Computed values

CsLuCd2Te4 (P3m1) by r²SCAN → cell volume per atom 37 Å3/atom